Relaxed structures from a DFT study of N on As's site at the Ga core of the 30° Shockley partial in GaAs (F-43m)

They can include metastable forms and reference structures, such as a clean host or a free molecule. Learned potentials proposed many of the starting structures, and made any amorphous part.

The defect in the dipole's cell (As287Ga288N), relaxed in r2SCAN:
576
Lattice="21.4436 -19.6645 0.9696 20.3312 19.6645 -0.8532 0 0 16.0337" pbc="T T T"
As 12.495 9.412 -0.361
Ga 28.754 10.151 -0.251
As 17.204 6.135 -0.184
Ga 19.528 6.941 -0.151
Ga 26.537 6.93 -0.169
As 19.495 9.394 -0.164
As 26.441 9.376 -0.198
Ga 14.831 10.223 -0.233
Ga 21.814 10.204 -0.157
As 14.854 12.685 -0.204
As 21.923 2.853 -0.07
Ga 17.265 3.683 -0.118
Ga 24.231 3.67 -0.095
As 24.209 6.122 -0.13
As 21.81 12.659 -0.123
Ga 17.188 13.492 -0.132
Ga 24.12 13.47 -0.149
As 24.14 15.925 -0.075
Ga 22.032 0.401 0.047
As 17.249 15.947 -0.045
Ga 19.582 16.778 -0.019
As 12.97 -0.46 0.143
Ga 15.215 0.413 0.054
Ga 26.86 -2.854 0.235
Ga 12.988 -2.924 0.289
As 29.292 -6.931 0.401
As 31.636 -3.573 0.394
Ga 10.732 -6.316 0.472
Ga 31.62 -6.057 0.495
As 10.758 -3.905 0.478
As 8.41 -7.062 0.616
Ga 6.104 -2.911 0.719
Ga 33.982 -2.772 0.865
As 6.141 -0.434 0.859
Ga 3.903 0.438 0.966
As 41.219 -0.423 1.1
Ga 38.928 0.414 1.163
As 4.218 2.882 1.204
As 34.128 -0.316 1.284
Ga 6.58 3.685 1.267
As 6.634 6.144 1.369
Ga 34.477 3.77 1.498
As 34.425 6.201 1.601
Ga 8.98 6.933 1.556
Ga 11.328 10.261 1.617
As 11.428 2.809 1.683
As 32.157 3.111 1.719
As 13.692 6.133 1.721
As 9.584 -0.626 1.764
Ga 13.745 3.676 1.798
As 27.722 6.13 1.849
Ga 16.023 6.949 1.805
As 29.929 9.341 1.75
As 16.003 9.406 1.784
As 22.969 9.385 1.843
Ga 18.33 10.215 1.837
Ga 25.28 10.194 1.811
As 25.268 12.646 1.836
As 18.436 2.857 1.91
As 25.391 2.856 1.912
Ga 20.75 3.67 1.92
Ga 27.686 3.68 1.86
As 20.693 6.122 1.861
Ga 23.009 6.933 1.853
As 18.341 12.671 1.874
Ga 20.662 13.486 1.893
As 23.226 -0.419 2.049
As 30.049 -0.379 1.952
Ga 25.528 0.406 2.011
Ga 30.092 6.873 1.99
As 20.71 15.942 1.977
Ga 23.027 16.771 1.958
As 16.278 -0.418 2.114
Ga 11.767 0.395 2.075
Ga 18.577 0.407 2.07
As 18.723 -16.786 2.209
Ga 21.035 -15.958 2.176
As 21.043 -3.687 2.191
Ga 16.408 -2.872 2.218
Ga 23.357 -2.869 2.192
As 21.092 -13.502 2.253
Ga 16.425 -12.668 2.348
Ga 23.416 -12.684 2.262
As 16.485 -10.224 2.337
As 23.446 -10.227 2.29
Ga 18.798 -9.41 2.294
Ga 25.771 -9.41 2.333
As 18.782 -6.958 2.275
As 25.768 -6.952 2.306
Ga 21.096 -6.14 2.259
As 14.117 -3.711 2.309
As 28.056 -3.664 2.283
Ga 30.375 -2.796 2.322
Ga 14.154 -6.166 2.354
Ga 28.094 -6.123 2.378
Ga 9.558 -3.015 2.408
Ga 32.14 0.748 2.386
As 30.448 -10.254 2.483
Ga 11.871 -9.443 2.477
As 11.862 -7.003 2.498
As 32.792 -6.925 2.535
Ga 7.241 -6.215 2.613
As 7.255 -3.768 2.669
Ga 7.494 0.41 2.747
Ga 35.131 -6.13 2.755
As 35.18 -3.666 2.843
Ga 37.541 -2.881 2.937
As 2.831 -0.427 2.976
Ga 0.546 0.419 3.036
As 37.774 -0.428 3.147
Ga 35.492 0.388 3.245
As 7.795 2.825 3.26
As 35.601 2.873 3.458
Ga 10.17 3.587 3.608
As 10.164 6.074 3.594
Ga 33.012 6.873 3.587
As 12.495 9.411 3.648
Ga 31.092 4.2 3.686
N 31.059 6.239 3.668
Ga 12.494 6.935 3.699
Ga 28.753 10.219 3.715
As 14.929 2.855 3.846
As 28.909 2.956 3.838
As 17.197 6.128 3.826
Ga 26.478 6.93 3.804
As 19.494 9.394 3.844
As 26.446 9.387 3.796
Ga 14.827 10.229 3.775
As 14.845 12.694 3.802
As 21.919 2.85 3.933
Ga 17.256 3.673 3.894
Ga 24.223 3.667 3.908
As 24.17 6.12 3.855
Ga 19.523 6.939 3.858
Ga 21.813 10.208 3.85
As 21.82 12.665 3.884
Ga 17.179 13.493 3.88
Ga 24.134 13.483 3.857
As 24.183 15.942 3.93
Ga 22.06 0.398 4.042
Ga 28.953 0.447 3.978
As 17.232 15.949 3.972
Ga 19.561 16.776 3.994
As 19.764 -0.425 4.064
As 26.661 -0.382 4.057
Ga 15.058 0.41 4.087
As 22.18 -16.783 4.173
Ga 17.565 -15.964 4.23
Ga 24.509 -15.954 4.184
As 17.568 -3.709 4.218
As 24.544 -3.675 4.219
Ga 19.871 -2.88 4.185
As 12.734 -0.437 4.198
As 17.617 -13.505 4.299
As 24.576 -13.498 4.269
Ga 19.932 -12.682 4.264
Ga 26.911 -12.684 4.332
As 19.959 -10.226 4.292
Ga 22.278 -9.407 4.289
As 15.301 -7.01 4.341
As 22.268 -6.951 4.271
Ga 17.608 -6.168 4.28
Ga 24.591 -6.133 4.294
Ga 12.941 -2.887 4.3
Ga 26.864 -2.836 4.252
As 12.981 -10.329 4.44
As 26.948 -10.222 4.351
Ga 15.301 -9.476 4.352
As 29.298 -6.927 4.407
As 31.657 -3.57 4.397
Ga 29.283 -9.402 4.459
Ga 10.673 -6.144 4.488
Ga 31.628 -6.056 4.5
As 10.638 -3.665 4.501
As 8.389 -7.001 4.604
Ga 6.173 -2.912 4.722
As 6.417 -0.445 4.818
Ga 34.026 -2.81 4.855
Ga 4.09 0.412 4.938
Ga 32.228 0.745 4.852
As 41.147 -0.424 5.128
Ga 38.858 0.417 5.201
As 4.246 2.871 5.202
As 34.339 -0.384 5.273
Ga 6.595 3.676 5.261
As 6.644 6.138 5.366
Ga 30.098 6.872 5.381
Ga 34.504 3.764 5.494
As 34.432 6.198 5.497
As 32.19 3.094 5.588
Ga 8.985 6.932 5.558
As 29.93 9.338 5.647
Ga 11.328 10.262 5.624
As 11.386 2.786 5.715
As 13.68 6.116 5.734
As 27.726 6.138 5.739
Ga 13.725 3.652 5.816
Ga 27.674 3.691 5.811
Ga 16.014 6.94 5.813
As 15.999 9.4 5.789
As 22.968 9.384 5.849
Ga 18.328 10.209 5.845
Ga 25.278 10.19 5.804
As 25.262 12.64 5.848
As 18.442 2.857 5.916
As 25.382 2.858 5.916
Ga 20.754 3.67 5.927
As 20.693 6.122 5.869
Ga 23.008 6.931 5.858
As 18.344 12.666 5.878
Ga 20.665 13.485 5.896
As 30.254 -0.317 5.954
Ga 18.595 0.407 6.04
Ga 25.488 0.407 6.045
As 20.717 15.942 5.974
Ga 23.034 16.778 5.952
As 16.303 -0.424 6.06
As 23.198 -0.421 6.073
As 18.707 -16.785 6.219
Ga 21.024 -15.956 6.186
As 21.039 -3.688 6.204
Ga 16.41 -2.877 6.209
Ga 23.352 -2.871 6.202
As 21.086 -13.5 6.26
Ga 16.429 -12.663 6.282
Ga 23.41 -12.677 6.271
As 16.486 -10.221 6.348
As 23.446 -10.22 6.297
Ga 18.799 -9.409 6.299
Ga 25.774 -9.403 6.342
As 18.78 -6.957 6.287
As 25.777 -6.942 6.313
Ga 14.159 -6.17 6.344
Ga 21.094 -6.141 6.268
As 14.119 -3.716 6.284
As 28.082 -3.644 6.287
Ga 30.407 -2.759 6.316
Ga 11.626 0.383 6.272
Ga 11.871 -9.446 6.43
As 11.865 -7.008 6.435
Ga 28.106 -6.109 6.383
As 30.45 -10.255 6.489
As 32.789 -6.925 6.544
Ga 7.234 -6.226 6.634
Ga 9.524 -3.013 6.626
As 7.229 -3.784 6.717
Ga 35.128 -6.133 6.772
As 35.17 -3.67 6.872
As 2.869 -0.419 6.915
Ga 7.35 0.43 6.949
Ga 37.524 -2.873 6.957
Ga 0.577 0.42 6.992
As 37.697 -0.414 7.2
As 9.517 -0.619 7.256
Ga 35.4 0.449 7.332
As 7.756 2.851 7.289
As 35.589 2.904 7.483
Ga 10.147 3.605 7.631
As 10.154 6.085 7.606
As 31.066 6.187 7.572
Ga 33.365 6.982 7.569
Ga 31.089 3.746 7.673
Ga 12.491 6.937 7.709
As 12.495 9.412 7.656
Ga 28.755 10.147 7.686
As 28.816 2.894 7.829
As 17.203 6.135 7.834
As 24.203 6.122 7.844
Ga 26.531 6.929 7.77
As 26.442 9.375 7.793
Ga 14.831 10.222 7.782
As 14.854 12.684 7.808
Ga 28.997 0.453 7.913
As 14.95 2.853 7.852
As 21.921 2.854 7.943
Ga 17.264 3.684 7.899
Ga 24.228 3.672 7.915
Ga 19.526 6.941 7.866
As 19.495 9.395 7.853
Ga 21.813 10.205 7.857
As 21.809 12.659 7.894
Ga 17.188 13.49 7.885
Ga 24.12 13.471 7.865
As 24.139 15.926 7.942
As 26.7 -0.406 8.032
As 17.25 15.946 7.97
Ga 19.582 16.778 7.998
As 19.727 -0.414 8.081
Ga 15.215 0.413 8.069
Ga 22.03 0.401 8.06
As 22.186 -16.783 8.171
Ga 17.566 -15.956 8.243
Ga 24.516 -15.957 8.181
As 17.561 -3.686 8.228
As 24.541 -3.684 8.224
Ga 19.866 -2.866 8.194
As 12.97 -0.46 8.158
As 17.584 -13.498 8.284
As 24.579 -13.501 8.267
Ga 19.909 -12.684 8.262
Ga 26.915 -12.695 8.333
As 19.956 -10.228 8.298
Ga 22.275 -9.411 8.298
As 22.267 -6.956 8.277
Ga 17.616 -6.14 8.29
Ga 24.589 -6.139 8.3
Ga 12.988 -2.924 8.303
Ga 26.861 -2.854 8.252
As 13.022 -10.227 8.44
As 26.948 -10.23 8.357
Ga 15.326 -9.413 8.363
As 15.31 -6.961 8.352
As 29.293 -6.932 8.416
As 31.643 -3.577 8.409
Ga 29.281 -9.407 8.466
Ga 10.732 -6.316 8.484
Ga 31.622 -6.06 8.51
As 10.758 -3.905 8.492
As 8.41 -7.064 8.588
Ga 6.103 -2.91 8.738
Ga 33.999 -2.801 8.879
As 6.14 -0.434 8.879
Ga 3.901 0.438 8.985
As 41.219 -0.422 9.116
Ga 38.927 0.415 9.175
As 4.216 2.882 9.221
As 34.159 -0.36 9.298
Ga 6.578 3.685 9.285
As 6.63 6.143 9.387
Ga 34.483 3.749 9.525
As 34.516 6.189 9.557
Ga 8.978 6.931 9.574
Ga 29.917 6.99 9.641
Ga 11.327 10.258 9.634
As 11.428 2.809 9.7
As 32.185 2.997 9.687
As 13.694 6.134 9.739
As 29.903 9.424 9.702
As 9.584 -0.628 9.783
Ga 13.745 3.676 9.815
As 27.637 6.128 9.797
Ga 16.026 6.95 9.825
As 16.004 9.407 9.802
Ga 25.287 10.19 9.813
As 25.273 12.641 9.846
As 18.439 2.86 9.927
As 25.387 2.854 9.924
Ga 20.754 3.672 9.935
Ga 27.685 3.672 9.86
As 20.706 6.124 9.873
Ga 23.028 6.932 9.856
As 22.976 9.384 9.854
Ga 18.332 10.214 9.856
As 18.342 12.67 9.892
Ga 20.664 13.485 9.911
As 30.039 -0.407 9.969
Ga 25.52 0.402 10.025
As 20.71 15.942 9.995
Ga 23.028 16.769 9.976
As 16.28 -0.414 10.13
As 23.219 -0.42 10.064
Ga 11.767 0.394 10.092
Ga 18.579 0.411 10.085
As 18.72 -16.785 10.222
Ga 21.032 -15.957 10.19
As 21.043 -3.686 10.206
Ga 16.41 -2.867 10.233
Ga 23.355 -2.871 10.207
As 21.08 -13.501 10.258
Ga 16.484 -12.67 10.327
Ga 23.407 -12.687 10.273
As 23.441 -10.23 10.305
Ga 18.804 -9.406 10.307
Ga 25.768 -9.415 10.348
As 18.787 -6.953 10.291
As 25.763 -6.958 10.322
Ga 21.099 -6.139 10.273
As 14.118 -3.704 10.324
As 28.05 -3.678 10.299
Ga 30.371 -2.818 10.335
As 16.496 -10.22 10.352
Ga 14.157 -6.158 10.369
Ga 28.09 -6.134 10.393
Ga 9.56 -3.018 10.424
Ga 32.165 0.657 10.393
As 30.447 -10.256 10.5
Ga 11.885 -9.445 10.479
As 11.865 -7.002 10.511
As 32.791 -6.929 10.551
Ga 7.251 -6.237 10.615
As 7.26 -3.784 10.678
Ga 35.134 -6.145 10.774
Ga 7.494 0.407 10.766
As 35.189 -3.687 10.861
Ga 37.545 -2.887 10.955
As 2.83 -0.428 10.994
Ga 0.544 0.42 11.054
As 37.787 -0.433 11.164
Ga 35.504 0.369 11.263
As 7.794 2.823 11.277
As 35.611 2.857 11.478
Ga 10.169 3.586 11.626
As 10.163 6.073 11.611
Ga 33.369 6.987 11.582
Ga 31.083 3.847 11.706
As 31.043 6.261 11.693
Ga 12.494 6.934 11.716
As 12.494 9.41 11.666
Ga 28.746 10.209 11.733
As 17.209 6.13 11.844
Ga 26.484 6.943 11.815
As 26.442 9.392 11.813
Ga 14.828 10.226 11.795
As 14.845 12.69 11.826
As 14.932 2.857 11.863
As 28.842 2.858 11.855
Ga 17.26 3.675 11.912
Ga 24.228 3.667 11.924
As 24.178 6.121 11.87
Ga 19.54 6.938 11.876
As 19.502 9.393 11.861
Ga 21.823 10.203 11.867
As 21.826 12.661 11.901
Ga 17.18 13.491 11.899
Ga 24.143 13.476 11.873
As 24.186 15.936 11.946
Ga 28.911 0.379 11.994
As 21.923 2.854 11.95
As 17.232 15.947 11.993
Ga 19.561 16.775 12.013
As 19.768 -0.417 12.08
As 26.626 -0.423 12.072
Ga 15.06 0.412 12.104
Ga 22.063 0.403 12.059
As 22.176 -16.781 12.189
Ga 17.571 -15.962 12.248
Ga 24.506 -15.955 12.201
As 17.578 -3.689 12.234
As 24.529 -3.693 12.236
Ga 19.879 -2.869 12.202
As 12.735 -0.436 12.215
As 17.627 -13.504 12.316
As 24.566 -13.499 12.285
Ga 19.937 -12.685 12.281
Ga 26.903 -12.686 12.349
As 19.958 -10.228 12.309
Ga 22.275 -9.412 12.306
As 22.262 -6.958 12.287
Ga 17.63 -6.142 12.297
Ga 24.583 -6.146 12.311
Ga 12.942 -2.885 12.317
Ga 26.846 -2.867 12.268
As 26.944 -10.224 12.367
Ga 15.347 -9.413 12.369
As 15.327 -6.964 12.358
As 29.295 -6.932 12.424
As 31.657 -3.58 12.415
As 13.049 -10.242 12.455
Ga 29.28 -9.406 12.476
Ga 10.677 -6.149 12.504
Ga 31.626 -6.062 12.516
As 10.64 -3.668 12.517
As 8.394 -7.008 12.619
Ga 6.18 -2.929 12.739
As 6.418 -0.457 12.835
Ga 34.037 -2.839 12.872
Ga 32.251 0.654 12.877
Ga 4.092 0.408 12.955
As 41.148 -0.424 13.147
Ga 38.859 0.418 13.223
As 4.247 2.868 13.218
As 34.375 -0.426 13.294
Ga 6.594 3.675 13.277
As 6.641 6.138 13.381
Ga 34.506 3.756 13.501
As 34.524 6.194 13.565
Ga 8.983 6.932 13.574
Ga 11.327 10.262 13.642
As 11.387 2.785 13.731
As 32.224 2.979 13.658
As 29.9 9.431 13.734
Ga 13.726 3.652 13.832
Ga 27.677 3.675 13.846
As 13.683 6.117 13.75
As 27.633 6.131 13.82
Ga 16.018 6.939 13.829
Ga 29.914 7 13.771
As 16.001 9.399 13.808
Ga 25.286 10.185 13.835
As 18.446 2.86 13.934
As 25.38 2.853 13.936
Ga 20.759 3.671 13.945
As 20.711 6.124 13.893
Ga 23.034 6.929 13.89
As 22.975 9.381 13.871
Ga 18.332 10.208 13.861
As 25.267 12.635 13.87
As 18.346 12.665 13.895
Ga 20.668 13.484 13.912
As 30.239 -0.348 13.964
As 20.719 15.941 13.991
Ga 23.036 16.775 13.968
As 16.306 -0.419 14.078
As 23.193 -0.424 14.091
Ga 18.598 0.41 14.059
Ga 25.483 0.4 14.063
As 18.707 -16.783 14.241
Ga 21.023 -15.955 14.206
As 21.039 -3.687 14.222
Ga 16.413 -2.872 14.227
Ga 23.35 -2.873 14.221
As 21.078 -13.499 14.287
Ga 16.491 -12.666 14.339
Ga 23.404 -12.679 14.292
As 23.442 -10.223 14.316
Ga 18.805 -9.405 14.32
As 18.785 -6.953 14.305
As 25.772 -6.949 14.331
Ga 21.097 -6.14 14.286
As 14.121 -3.71 14.302
As 28.072 -3.658 14.304
Ga 30.396 -2.78 14.333
Ga 11.627 0.382 14.289
As 16.498 -10.217 14.367
Ga 25.77 -9.408 14.36
Ga 14.162 -6.162 14.363
Ga 28.101 -6.12 14.4
As 30.448 -10.256 14.507
Ga 11.884 -9.448 14.463
As 11.868 -7.007 14.455
As 32.787 -6.926 14.564
Ga 9.526 -3.017 14.643
Ga 7.245 -6.249 14.665
As 7.234 -3.801 14.739
Ga 35.126 -6.135 14.797
As 35.166 -3.673 14.904
As 2.869 -0.421 14.931
Ga 37.521 -2.873 14.977
Ga 0.578 0.42 15.01
Ga 7.351 0.428 14.964
As 37.698 -0.413 15.222
As 9.517 -0.621 15.272
As 7.757 2.85 15.304
Ga 35.402 0.453 15.357
As 35.591 2.909 15.5
Ga 10.147 3.605 15.647
As 10.154 6.085 15.621
Ga 33.364 6.981 15.594
Ga 31.088 3.751 15.691
Ga 12.491 6.938 15.724
As 31.066 6.192 15.792
Ga 28.998 0.45 15.926
As 14.951 2.853 15.869
As 28.818 2.891 15.86
As 26.7 -0.407 16.048
As 19.728 -0.414 16.1
As 22.188 -16.784 16.189
Ga 24.518 -15.958 16.199
As 17.562 -3.686 16.246
As 24.54 -3.684 16.243
Ga 19.867 -2.866 16.212
Ga 17.567 -15.953 16.268
As 24.58 -13.502 16.285
Ga 19.915 -12.684 16.304
As 19.957 -10.228 16.321
Ga 22.276 -9.411 16.318
As 22.267 -6.955 16.297
Ga 17.617 -6.141 16.307
Ga 24.589 -6.139 16.319
As 17.591 -13.497 16.352
Ga 26.916 -12.695 16.351
As 26.948 -10.229 16.374
Ga 15.326 -9.414 16.377
As 15.311 -6.961 16.37
As 13.023 -10.228 16.471
Ga 29.281 -9.406 16.484
